First-principles data

According to PBEsol, the (100) Al5P4As surface (I-4) (13.1 Å film) has an ionization potential (IP) of 5.11 eV.

According to PBE+D3, the (110) rutile-type SiO2 surface (9.0 Å film) has an ionization potential (IP) of 7.76 eV. Measurements on SiO2 (amorphous) find an ionisation energy of 9.4 eV.